Task: estimate the r2SCAN meta-GGA result for MgScCo3Ni [R3m].
Answer: density of states N(E) averaged over approximately E_F ± 0.4 eV 0.748 states/eV per atom, degree of spin polarisation around E_F -53.88 %, highest zone-center phonon frequency of the computed cell 335.8 1/cm, maximum local spin moment 1.626 Bohr magnetons and energy relative to the composition-weighted average of MgScNi4 and MgScCo4 in their F-43m forms 7.524 meV atom⁻¹

Q: What does AM05 give for trigonal LaSc2Al3N6 [#156]?
A: The density of states N(E) averaged over approximately E_F ± 0.4 eV is 0.207 states/eV per atom.

Q: What does SCAN+rVV10 give for monoclinic Al5N2SbP2 [#8]?
A: The density of states N(E) averaged over approximately E_F ± 0.4 eV is 0.096 states/eV per atom.

Task: estimate the HSE06 hybrid DFT result for rhombohedral Sb4Al4NAs7 [#160].
Answer: density of states N(E) averaged over approximately E_F ± 0.4 eV 0.261 states/eV per atom

Q: What does N12 give for LaNi3Cu2 [P6/mmm]?
A: The density of states N(E) averaged over approximately E_F ± 0.4 eV is 0.609 states/eV per atom.

Task: estimate the BEEF-vdW result for L11 PdAg [#166].
Answer: density of states N(E) averaged over approximately E_F ± 0.4 eV 0.528 states/eV per atom

Task: estimate the PBEsol+SOC result for tetragonal GdAg2Si2 [#139].
Answer: density of states N(E) averaged over approximately E_F ± 0.4 eV 0.574 states/eV per atom, maximum local spin moment 6.727 Bohr magnetons and maximum on-site orbital magnetic moment (absolute value) 0.087 Bohr magnetons

Task: estimate the vdW-DF3-opt2 result for trigonal Pt5Se6Te4 [#156] ([11-20] axis strained uniaxially by +0.75%).
Answer: density of states N(E) averaged over approximately E_F ± 0.4 eV 0.345 states/eV per atom

Task: estimate the DFT (PBEsol) result for tetragonal Ni6Ga4AlIn [#139].
Answer: density of states N(E) averaged over approximately E_F ± 0.4 eV 0.439 states/eV per atom

Q: What does optB86b-vdW give for monoclinic Zr6Ga2FeN3 [#12]?
A: The density of states N(E) averaged over approximately E_F ± 0.4 eV is 0.502 states/eV per atom, the degree of spin polarisation around E_F is -1.75 % and the maximum local spin moment is 2.360 Bohr magnetons.

Q: What does WC give for VPd2Cu [I4/mmm]?
A: The density of states N(E) averaged over approximately E_F ± 0.4 eV is 0.740 states/eV per atom and the maximum local spin moment is 1.413 Bohr magnetons.

Q: What does vdW-DF2 give for monoclinic SrCaP [#10]?
A: The density of states N(E) averaged over approximately E_F ± 0.4 eV is 0.537 states/eV per atom and the energy relative to the composition-weighted average of Sr2P and Ca2P in their R-3m forms is 1.252 meV atom⁻¹.